Simulation summary

r2SCAN run on boron monoarsenide (BAs) (F4̄3m, no. 216), in uniaxial strain normal to (110), lateral lattice held finished: in-plane normal stress component parallel to [001] at the stress maximum (positive if tensile) = 7.83 GPa, in-plane normal stress perpendicular to [001] at maximum stress (tension positive) = 2.19 GPa, smallest boron–arsenic separation at maximum stress between atoms that were neighbours at zero strain = 2.08 Å, largest separation of initially neighbouring boron and arsenic atoms at the highest stress reached = 2.41 Å
r2SCAN run on platinum dialuminide (PtAl₂) (Fm3̄m, no. 225), fluorite-type structure, in biaxial tension in (111), equal strains in the plane, free along its normal (remark: past the first instability in r2SCAN) finished: in-plane normal stress component parallel to [11̄0] at the stress maximum (positive if tensile) = 24.5 GPa, in-plane normal stress perpendicular to [11̄0] at maximum stress (tension positive) = 24.5 GPa, minimum Al–Al distance at maximum stress among atoms that are neighbors in the unstrained crystal = 3.07 Å, d_max(Al–Al) at peak stress over the neighbour pairs of the undeformed lattice = 3.49 Å, smallest platinum–aluminum separation at maximum stress between atoms that were neighbours at zero strain = 2.48 Å, largest separation of initially neighbouring platinum and aluminum atoms at the highest stress reached = 2.94 Å